First-principles data

According to PBE, AlNi6Ru [P4/mmm, #123] has a calculated density of 8.605 g/cm³, an average distance from each atom to its closest neighbor of 2.532 Å, a lattice constant a of 5.066 Å, a lattice parameter c of 3.611 Å and a Ru-site bond length averaged over the 12 nearest neighbours of 2.539 Å.
According to r2SCAN, ZrHfZn2O6 [Fm-3m, #225] has a calculated density of 6.137 g/cm³, an average distance from each atom to its closest neighbor of 2.197 Å, a lattice constant a of 8.130 Å and a Zn-site bond length averaged over the 12 nearest neighbours of 2.874 Å.
According to PBEsol, RbBC7 [Amm2, #38] has a calculated density of 2.417 g/cm³, an average distance from each atom to its closest neighbor of 1.628 Å, a lattice constant a of 5.598 Å, a b lattice parameter of 5.054 Å, a lattice parameter c of 8.757 Å and a Rb-site bond length averaged over the 12 nearest neighbours of 3.164 Å.
According to r2SCAN, Al5GaN6 [P4/mmm] has a calculated density of 4.741 g/cm³, an average distance from each atom to its closest neighbor of 2.011 Å, a lattice constant a of 2.876 Å, a lattice parameter c of 12.22 Å and a Ga-site bond length averaged over the 6 nearest neighbours of 2.057 Å.